Cd2SSe [P-4m2], -1.5% biaxial strain in the (001) plane by r2SCAN => strain-induced change in total energy 1.756 meV/atom, avg. in-plane stress (+ = tension) -0.711 GPa
wurtzite GaP, +3% (0001) biaxial strain, out-of-plane dimension fixed by GFN1-xTB (tight binding) => strain-induced change in total energy 19.93 meV/atom, avg. in-plane stress (+ = tension) 4.410 GPa
ScCuAsCl [R3m] by PBE+D3(BJ) => mean density of states in a window of roughly ±0.2 eV centred on EF 0.666 states/eV per atom, avg. Fermi velocity vF 2.910 10⁵ m/s, spin polarization ratio near the Fermi energy 19.44 %, largest local spin magnetic moment μ_spin 0.255 μB
NiPd [Pmmn], ferromagnetic (010) sheets with alternating magnetization by LDA => net spin moment 0.00 μB/atom
PbGe9 [Imm2] by GFN1-xTB (tight binding) => mean atomic volume 25.7 Å^3/atom
NbTa2PO10 [Amm2] by PBE => electron effective mass m* 2.04 m_0
AlGa3In2N6 [Cm] by PBE => electron effective mass m* 0.12 m_0
Mg2CdZn3O6 [Cm], -2.25% uniaxial strain along [001] by PBEsol => lowest zone-center optical phonon frequency (negative if imaginary) 60.74 cm^-1